Computed values

formula  symmetry  system  method  remark  result  lab value
Ag-Au-Sn compound AgAuSn  F-43m  -  SevenNet-0 (machine-learned potential)  -  formation enthalpy -0.11 eV atom⁻¹  -
C2MgN2Se2  P21/c  -  HSE06+D3(BJ)  -  theoretical energy band gap 3.97 eV  -
Ta-Co-Al compound TaCo3Al2  P4/mmm  -  HSE06 hybrid DFT  doubtful: it includes the strain energy of another functional's geometry  formation enthalpy -0.27 eV atom⁻¹  -
RuCuZn2  Fm-3m  -  DFT (PBEsol)  -  volume per atom 12.8 A^3/atom  -
W-Mn compound W5Mn  Cmmm  -  DFT (PBEsol)  -  polycrystalline P-wave velocity 5.075 km s⁻¹; aggregate shear-wave velocity V_S 2.700 km s⁻¹; Θ_D (elastic) 364.4 K  -
ordered Sn0.6Si0.4  R-3m  -  vdW-DF3-opt1  -  volume per atom 28.9 A^3/atom  -
LiI (lithium iodide)  P63/mmc  -  rev-vdW-DF2  -  mass density 4.226 g cm⁻³; mean nearest-neighbour (NN) spacing 2.974 Å; length of lattice vector a 4.192 Å; c-axis lattice parameter 6.911 Å; average Li-site bond length (4 nearest neighbors) 2.974 Å  a = 4.48 Å (hexagonal); LiI (Fm-3m): density = 4.1 g/cm³
In2Ga3Al3As8  P3m1  P3m1 order with 0% unlike pairs  GFN1-xTB (tight binding)  -  volume per atom 23.5 A^3/atom  -
Zr8In4Cd3Ga  I4/mmm  -1% uniaxial strain along [001]  rMS-RPBEl  -  electronic DOS in a window of about ±0.4 eV centered on the Fermi energy 0.717 states/eV per atom  -
Fe-Pt-Hg compound FePt6Hg  P4/mmm  -  vdW-DF-C09  doubtful: it includes the strain energy of another functional's geometry  formation enthalpy -0.14 eV atom⁻¹  -
Ni-Al compound NiAl7  I4/mmm  -  MACE-MPA-0 (machine-learned potential)  -  lowest ω_opt(Γ) (< 0 if imaginary) 63.38 cm^-1  -
Ca2ZnSb2 (calcium zinc antimonide)  C2/m  (010)-plane biaxial strain: +2%  r2SCAN meta-GGA  -  volume per atom 28.2 A^3/atom  -